Within r2SCAN, Co2TeSeS2 in No. 4 ((2,2) superlattice) (remark: doubtful: the cells may be in different spin or electronic states, so their differences needn't come from the stated change) is found to have a mean distance from Te to its 4 nearest neighbours of 2.513 Å.